formula  system  method  remark  result
amorphous InGaZnO4 (cooled at 3 K/ps)  O atom (neighbours Ga at 1.82 Å (which has 4 O), Ga at 2.07 Å (4 O), In at 2.12 Å (6 O); 3.53 Å from the defect) at an O vacancy holding one H (charge -1; as H on metal; the missing O was bonded to 1 In, 1 Ga and 2 Zn; nearest metals Zn at 1.3 Å, Ga at 1.9 Å, Zn at 1.9 Å, In at 2.6 Å and Ga at 3.2 Å)  HSE06 on r²SCAN geometries  such values missed their lab check; a learned potential made the glass; it may ionize in a larger cell; metals trap two of the electrons, and in HSE06 such forms are almost never as stable as charge +1  ¹⁷O quadrupole coupling C_Q (eQV_zz/h) 1.92 MHz; EFG tensor asymmetry 0.22
amorphous In-Ga-Zn oxide (In:Ga:Zn = 3:2:1)  O atom (bonded to 2 In and 2 Ga; 3.96 Å from the defect) at an O vacancy holding one H (charge -1; as H on metal; the missing O was bonded to 2 In and 1 Ga; nearest metals In at 1.9 Å, In at 2.1 Å, Ga at 2.4 Å, Ga at 3.3 Å and Ga at 3.4 Å)  HSE06 on r²SCAN geometries  such values missed their lab check; a learned potential made the glass; it may ionize in a larger cell; metals trap two of the electrons, and in HSE06 such forms are almost never as stable as charge +1  ¹⁷O quadrupole coupling C_Q (eQV_zz/h) 2.30 MHz
a-In-Zn-O (cation ratio In:Zn = 5:1)  O atom (neighbours Zn at 2.03 Å (which has 4 O), In at 2.12 Å (5 O), In at 2.20 Å (6 O), In at 2.38 Å (5 O); 3.1 Å from the defect) at an O vacancy holding one H (charge +1; as H on metal; the missing O was bonded to 3 In; nearest metals In at 1.9 Å, In at 2.0 Å, In at 2.1 Å, In at 3.6 Å and In at 3.7 Å)  DFT-r2SCAN  such values missed their lab check; a learned potential made the glass  ¹⁷O quadrupole coupling C_Q (eQV_zz/h) 1.17 MHz; EFG tensor asymmetry 0.43
a-In-Ga-O (cation ratio In:Ga = 2:1)  O atom (bonded to 3 In at 2.09 to 2.16 Å), defect-free, melt-quenched sample 3  LAK on r²SCAN geometries  such values missed their lab check; a learned potential made the glass  ¹⁷O quadrupole coupling C_Q (eQV_zz/h) 4.27 MHz
amorphous In2O3  O atom (bonded to 3 In; 2.05 Å from the defect) at interstitial H (charge -1; as a hydroxyl; nearest metals In at 2.5 Å, In at 2.6 Å, In at 2.7 Å, In at 2.9 Å and In at 3.0 Å)  HSE06 on r²SCAN geometries  such values missed their lab check; a learned potential made the glass; it may ionize in a larger cell; metals trap two of the electrons, and in HSE06 such forms are almost never as stable as charge +1  ¹⁷O quadrupole coupling C_Q (eQV_zz/h) 3.70 MHz
a-In-Ga-O (cation ratio In:Ga = 1:5)  O atom (bonded to 1 In and 2 Ga at 1.87 to 2.13 Å), defect-free, melt-quenched sample 8  r²SCAN with semicore states  such values missed their lab check; a learned potential made the glass  ¹⁷O quadrupole coupling C_Q (eQV_zz/h) 5.33 MHz
amorphous InGaZnO_x (In/Ga/Zn molar ratio 2/3/1)  O atom (bonded to 2 In and 1 Ga; to 2 In and 2 Ga without the defect; 1.95 Å from the defect) at an O vacancy (charge +2; the missing O was bonded to 1 In and 2 Ga; nearest metals In at 2.0 Å, Ga at 2.3 Å, Ga at 2.5 Å, Ga at 3.5 Å and Ga at 3.7 Å)  LAK on r²SCAN geometries  such values missed their lab check; a learned potential made the glass; includes a lasting rearrangement of the glass  ¹⁷O quadrupole coupling C_Q (eQV_zz/h) 5.80 MHz
amorphous InGaZnO_x (In/Ga/Zn molar ratio 1/2/1)  O atom (bonded to 2 Ga and 1 Zn; 2.73 Å from the defect) at an O vacancy holding one H (charge -1; as H on metal; the missing O was bonded to 1 In, 1 Ga and 1 Zn; nearest metals Ga at 1.6 Å, Zn at 1.7 Å, In at 2.5 Å, Zn at 3.2 Å and Ga at 3.2 Å)  LAK on r²SCAN geometries  such values missed their lab check; a learned potential made the glass; metals trap two of the electrons, and in HSE06 such forms are almost never as stable as charge +1; the sign means little, as η is near 1  ¹⁷O quadrupole coupling C_Q (eQV_zz/h) -4.76 MHz
amorphous InGaZnO_x (In/Ga/Zn molar ratio 1/1/2)  O atom (bonded to 2 In and 2 Zn; 3.75 Å from the defect) at interstitial H (charge -1; as a hydroxyl; nearest metals Ga at 2.3 Å, Ga at 2.4 Å, In at 2.8 Å, In at 2.8 Å and Zn at 2.9 Å)  LAK on r²SCAN geometries  such values missed their lab check; a learned potential made the glass; it may ionize in a larger cell; metals trap two of the electrons, and in HSE06 such forms are almost never as stable as charge +1; includes a lasting rearrangement of the glass  ¹⁷O quadrupole coupling C_Q (eQV_zz/h) 2.55 MHz
amorphous In-Ga-Zn oxide (In:Ga:Zn = 2:1:3)  O atom (bonded to 3 In and 1 Zn; 3.78 Å from the defect) at interstitial H (charge -1; as a hydroxyl; nearest metals Zn at 2.3 Å, Zn at 2.3 Å, Zn at 2.5 Å, Zn at 2.6 Å and Zn at 2.8 Å)  DFT-r2SCAN  such values missed their lab check; a learned potential made the glass; metals trap two of the electrons, and in HSE06 such forms are almost never as stable as charge +1; includes a lasting rearrangement of the glass  ¹⁷O quadrupole coupling C_Q (eQV_zz/h) -2.31 MHz; EFG tensor asymmetry 0.61
a-Ga-Zn-O (cation ratio Ga:Zn = 2:1)  O atom (bonded to 2 Ga and 1 Zn; to 3 Ga and 1 Zn without the defect; 2.59 Å from the defect) at an O vacancy holding two H (charge +2; as one H on metal and a hydroxyl; the missing O was bonded to 2 Ga and 1 Zn; nearest metals Ga at 1.7 Å, Zn at 2.0 Å, Ga at 2.5 Å, Zn at 2.9 Å and Ga at 3.1 Å)  LAK on r²SCAN geometries  such values missed their lab check; a learned potential made the glass; includes a lasting rearrangement of the glass  ¹⁷O quadrupole coupling C_Q (eQV_zz/h) 5.03 MHz
a-In-Ga-O (cation ratio In:Ga = 1:2)  O atom (bonded to 3 Ga; 3.86 Å from the defect) at an O vacancy (charge +2; the missing O was bonded to 1 In and 2 Ga; nearest metals Ga at 2.4 Å, In at 2.5 Å, Ga at 2.5 Å, In at 3.1 Å and Ga at 3.6 Å)  DFT-r2SCAN  such values missed their lab check; a learned potential made the glass; includes a lasting rearrangement of the glass  ¹⁷O quadrupole coupling C_Q (eQV_zz/h) 5.76 MHz; EFG tensor asymmetry 0.28
amorphous In-Zn oxide (In:Zn = 2:1)  O atom (bonded to 2 In and 2 Zn; 1.83 Å from the defect) at interstitial H (charge +1; as a hydroxyl; nearest metals In at 2.6 Å, In at 2.6 Å, In at 2.7 Å, Zn at 2.8 Å and Zn at 2.9 Å)  LAK on r²SCAN geometries  such values missed their lab check; a learned potential made the glass  ¹⁷O quadrupole coupling C_Q (eQV_zz/h) -1.65 MHz
amorphous InGaZnO_x (In/Ga/Zn molar ratio 1/1/4)  O atom (bonded to 1 Ga and 3 Zn; to 1 In, 1 Ga and 2 Zn without the defect; 3.51 Å from the defect) at interstitial H (charge -1; as a hydroxyl; nearest metals Zn at 2.3 Å, Zn at 2.7 Å, Zn at 2.7 Å, Ga at 2.8 Å and In at 2.8 Å)  HSE06 on r²SCAN geometries  such values missed their lab check; a learned potential made the glass; metals trap two of the electrons, and in HSE06 such forms are almost never as stable as charge +1; includes a lasting rearrangement of the glass  ¹⁷O quadrupole coupling C_Q (eQV_zz/h) -2.59 MHz
amorphous InGaZnO_x (In/Ga/Zn molar ratio 1/4/1)  O atom (bonded to 3 Ga; 3.78 Å from the defect) at an O vacancy holding one H (charge +1; as H on metal; the missing O was bonded to 1 In and 3 Ga; nearest metals Ga at 1.9 Å, Ga at 2.1 Å, Ga at 2.5 Å, In at 2.5 Å and Ga at 3.2 Å)  HSE06 on r²SCAN geometries  such values missed their lab check; a learned potential made the glass  ¹⁷O quadrupole coupling C_Q (eQV_zz/h) 4.73 MHz
a-In-Ga-O (cation ratio In:Ga = 3:1)  O atom (bonded to 4 In; 3.65 Å from the defect) at an O vacancy (charge +2; the missing O was bonded to 4 In; nearest metals In at 2.1 Å, In at 2.2 Å, In at 2.4 Å, In at 2.6 Å and In at 3.5 Å)  HSE06 on r²SCAN geometries  such values missed their lab check; a learned potential made the glass; the structure isn't a minimum in HSE06; the sign means little, as η is near 1  ¹⁷O quadrupole coupling C_Q (eQV_zz/h) -1.96 MHz
amorphous InGaZnO_x (In/Ga/Zn molar ratio 10/1/1)  O atom (bonded to 3 In and 1 Ga; 2.94 Å from the defect) at an O vacancy holding two H (charge +2; as one H on metal and a hydroxyl; the missing O was bonded to 3 In and 1 Ga; nearest metals Ga at 1.8 Å, In at 2.2 Å, In at 2.5 Å, In at 2.8 Å and In at 3.6 Å)  DFT-r2SCAN  such values missed their lab check; a learned potential made the glass; includes a lasting rearrangement of the glass  ¹⁷O quadrupole coupling C_Q (eQV_zz/h) -2.78 MHz; EFG tensor asymmetry 0.18
amorphous In-Ga oxide (In:Ga = 1:1)  O atom (bonded to 3 In and 1 Ga at 1.87 to 2.31 Å), defect-free, quenched sample 7  r²SCAN with semicore states  such values missed their lab check; a learned potential made the glass  ¹⁷O quadrupole coupling C_Q (eQV_zz/h) 2.01 MHz
a-In-Zn-O (cation ratio In:Zn = 1:2)  O atom (bonded to 1 In and 4 Zn; to 1 In and 3 Zn without the defect; 2.85 Å from the defect) at an O vacancy (charge +2; the missing O was bonded to 1 In and 3 Zn; nearest metals Zn at 1.9 Å, Zn at 2.3 Å, In at 2.3 Å, Zn at 2.6 Å and Zn at 2.9 Å)  DFT-r2SCAN  such values missed their lab check; a learned potential made the glass; the sign means little, as η is near 1  ¹⁷O quadrupole coupling C_Q (eQV_zz/h) 2.38 MHz; EFG tensor asymmetry 0.95
amorphous In-Ga-Zn oxide (In:Ga:Zn = 3:1:1)  O atom (bonded to 4 In at 2.08 to 2.36 Å), defect-free, quenched sample 7  LAK on r²SCAN geometries  such values missed their lab check; a learned potential made the glass  ¹⁷O quadrupole coupling C_Q (eQV_zz/h) -1.84 MHz
a-Ga-Zn-O (cation ratio Ga:Zn = 1:1)  O atom (bonded to 2 Ga and 1 Zn; 3.15 Å from the defect) at an O vacancy (charge 0; the missing O was bonded to 2 Ga and 1 Zn; nearest metals Ga at 1.5 Å, Ga at 1.7 Å, Zn at 2.5 Å, Ga at 3.5 Å and Ga at 3.8 Å)  HSE06 on r²SCAN geometries  such values missed their lab check; a learned potential made the glass  ¹⁷O quadrupole coupling C_Q (eQV_zz/h) 6.46 MHz
a-In-Zn-O (cation ratio In:Zn = 1:5)  O atom (bonded to 4 Zn; 3.79 Å from the defect) at an O vacancy holding two H (charge 0; as two H on metals; the missing O was bonded to 2 In and 2 Zn; nearest metals Zn at 2.1 Å, Zn at 2.1 Å, In at 2.2 Å, In at 2.8 Å and Zn at 3.2 Å)  DFT-r2SCAN  such values missed their lab check; a learned potential made the glass  ¹⁷O quadrupole coupling C_Q (eQV_zz/h) -1.76 MHz; EFG tensor asymmetry 0.59
amorphous In-Ga-Zn oxide (In:Ga:Zn = 1:3:6)  O atom (bonded to 4 Zn; 2.82 Å from the defect) at interstitial H (charge -1; as a hydroxyl; nearest metals Zn at 2.4 Å, Ga at 2.4 Å, Ga at 2.6 Å, Ga at 2.8 Å and Zn at 3.1 Å)  LAK on r²SCAN geometries  such values missed their lab check; a learned potential made the glass; metals trap two of the electrons, and in HSE06 such forms are almost never as stable as charge +1  ¹⁷O quadrupole coupling C_Q (eQV_zz/h) -1.86 MHz